Computed values

formula, symmetry, theory, result
PdAu₇, #225, r²SCAN, CIELAB lightness L* 82; CIELAB a* 3; CIELAB b* 5; CIELAB chroma C* 6
C₁₈H₂₀N₂O₆S₂, #5, r2SCAN + spin-orbit coupling, r2SCAN Eg w/ SOC 3.14 eV
Ca₁₁InSb₉, #45, r2SCAN+rVV10, cell volume per atom 29.5 A^3/atom
LiMn3Cl8, C2/m, r2SCAN+U+rVV10, principal EFG component Vzz at the Li site -0.03 ×10²¹ V/m²